DFT results

According to r2SCAN+rVV10, the reaction OH(surface) + 1/2 F2(g) → F(surface) + 1/2 O2(g) + 1/2 H2(g) on Si(100)-(2×1), with one OH and one H on each dimer, and every OH on the same side of the row, after replacing 0.8 OH per nm² by F (1.18 nm² cell) (remark: this method missed its lab check on metals) has a mean reaction energy (from zero up to this coverage) of -0.68 eV.